a C dangling bond (backed by three Si, a C adatom over a second-layer C) with N in place of the C near the interface of SiO2 on the polar faces of 4H-SiC (0.4 Å into the amorphous SiO2 from interface 1, the Si face, (0001), of 4H-SiC against SiO2) was studied in HSE (remark: one site in one model; this method missed its lab check), where its Fermi level above the 4H-SiC VBM at which charge states +2 and +1 have equal formation energy equals 0.67 eV.
a near-interface O vacancy in Al$_2$O$_3$/4H-SiC(0001) (0.8 Å into the amorphous Al2O3 from interface 1, the Si face, (0001), of 4H-SiC against Al2O3, at a site bonded to 1 Al + 1 Si) was studied in r²SCAN (remark: one site in one model; a metastable level in HSE06; a lower structure may be missing; the same calculation in HSE06 missed its lab check), where its Fermi level above the 4H-SiC VBM at which charge states +2 and +1 have equal formation energy equals 0.66 eV.